Crystal, System, Theory, Remark, Result
zircon-type hafnium silicate, "B dopant on a Si site, ground-state structure at each charge state q", HSEsol, not checked against measurements, "Ω_rel for q = -1 with EF at the valence-band maximum -6.4 Å^3; defect relaxation volume in charge state -1 at EF = E_CBM -10.0 Å^3; change in formation energy per unit tensile biaxial strain in the (001) plane for charge state -1 with the Fermi level at the valence band maximum 91 meV/%; dE_f/dε (uniaxial stress ∥ [100], tensile ε > 0, q = -1, EF = E_VBM) 43 meV/%"
amorphous 2:1:1 indium-gallium-zinc oxide, "In atom (neighbours O at 2.13, 2.16, 2.16, 2.19, 2.22 and 2.27 Å; nearest metal In at 3.08 Å; 3.82 Å from the defect) at an O vacancy (charge +1; the missing O was bonded to 2 In and 2 Zn; nearest metals Zn at 2.2 Å, In at 2.2 Å, In at 2.3 Å, Zn at 2.5 Å and Zn at 3.5 Å)", HSE06 on r2SCAN geometries, a learned potential made the glass; it may ionize in a larger cell; this form is never the stable one in HSE06, local s spin magnetization inside the PAW sphere 0.004 electrons; np↑ − np↓ within the atomic PAW sphere 0.000 electrons; net spin of d character in the atom's projector augmented-wave sphere 0.000 electrons
otherwise H-covered Si(001)-2×1, "band of the umbrella of SiH3 bonded to Ge (2 modes per cell) at the reacting site after the step Si2H6(g) → SiH3* + SiH3* (at the two atoms of one dimer (bare Ge and bare Ge)), 2.4 nm² cell", r2SCAN+rVV10, the product may have lower forms, minimum harmonic wavenumber among the band's modes 846 cm^-1; highest harmonic normal-mode frequency within the band 865 cm^-1; ν̃_harm (E ⊥ surface) 865 cm^-1; ω_harm (E ∥ surface) 846 cm^-1
overlayer of NO species on the NiSi(010) slab terminated by both Ni and Si atoms (bulk axes b < a < c), cell cross-section 1.16 nm^2, harmonic free energies on optB88-vdW//rev-vdW-DF2, "not checked against measurements; rough, and ignores reactions", equilibrium areal density of the adsorbate at 300 °C and a NO pressure of 10 Pa 5.2 per nm²; equilibrium areal density of the adsorbate at 400 °C and a NO pressure of 10 Pa 4.3 per nm²